First-principles data

formula  space group  theory  enthalpy of formation [eV atom⁻¹]
NiBiO4  I4_1md, #109  DFT (PBEsol)  -0.78